crystal & space group & case & theory & remark & energy of substitution [eV] \\
\hline
Hf₄RhPd₃ & Pm, #6 & Au substitutional on Pd (site 2 of 3), 1-in-12 replacement & r2SCAN & - & 0.31 \\
epsilon-TiO & - & Gd substitutional on Ti (6-fold site), 1-in-18 replacement & r2SCAN & doubtful: it includes the strain energy of another functional's geometry & 0.78 \\
Ga₂Al₃P₅ & C2, #5 & Ge substitutional on Al (site 2 of 2), 1-in-9 replacement & HSE06 & doubtful: it includes the strain energy of another functional's geometry & 2.52 \\
Ga₂SeS & R3m, #160 & Cl substitutional on Se, 1-in-7 replacement & LDA & doubtful: it includes the strain energy of another functional's geometry & 0.62 \\
Ta₂NbCN₂ & P3m1, #156 & B substitutional on N (next to 6 Ta), 1-in-8 replacement & PBEsol & - & 3.57 \\
Y₂IrRh₃Ge₄ & C222, #21 & Pb substitutional on Ge (next to 1 Ge and 4 Rh), 1-in-12 replacement & HSE06 & - & 2.02 \\
Cr₂Co₃Ni₃ & Pmmm, #47 & Fe substitutional on Ni (next to 6 Co, 4 Cr and 2 Ni), 1-in-12 replacement & r2SCAN & doubtful: the cells may be in different spin or electronic states, so their differences needn't come from the stated change & 0.69 \\
NaYP₂O₇ & P2₁, #4 & Zn substitutional on Na, 1-in-4 replacement & PBEsol & - & 4.00 \\
alpha-FeSi₂ & - & Sb substitutional on Si, 1-in-36 replacement & r2SCAN+rVV10+SOC & - & 2.45 \\
V₂MoAl & P4₂/mmc, #131 & Re substitutional on Mo, 1-in-8 replacement & HSE06 & - & -0.78 \\
Hf₂MoZn₂ & Cmmm, #65 & Ti substitutional on Mo, 1-in-7 replacement & HSE06 & - & -0.04 \\
Ga2PSb & P1 & Al substituting for Ga (site 4 of 6), 1 in 12 & TM & doubtful: it includes the strain energy of another functional's geometry & -0.10 \\